Computed values

According to r2SCAN+rVV10, Rb4GaCl5 [I4] has a convex hull distance ΔE_hull of 73 meV/atom, a cohesive energy (E_coh) of 3.26 eV atom⁻¹ and a ρ of 2.94 g cm⁻³.
At the r²SCAN level, La5Zn2Ga5 [C2/m] shows a Re(ε) at 633 nm of -0.24 and an imaginary part of the dielectric function at 633 nm of 20.
According to r²SCAN, CdRhTeO6 [P-31c] has an ab-plane hole mass of 2.8 m_0 and an effective mass of holes in the c direction of 8.6 m_0.
At the r²SCAN level, lithium scandate [I4_1/amd] shows a B0 of 131 GPa.
According to r²SCAN, La2PtSn [Amm2] has a n(La 5d) per atom summed over filled states of 2.0, an EF-referenced center of mass of the occupied La 5d partial DOS of -1.97 eV, a n(La 4f) per atom summed over filled states of 0.2, an EF-referenced center of mass of the occupied La 4f partial DOS of -1.54 eV, a n(Pt 5d) per atom summed over filled states of 9.0 and an EF-referenced center of mass of the occupied Pt 5d partial DOS of -3.06 eV.
According to r²SCAN, LaAu4Al4 [P4_2/nmc] has a resistivity–mean free path product along the worst axis of 27.2 ×10⁻¹⁶ Ω m².
According to HSE, Zn2MnO3 [Cc] has a calculated bandgap energy of 1.9 eV.
According to r²SCAN, LaPu2N4 [Cmc2_1] has a ρ of 10.5 g cm⁻³.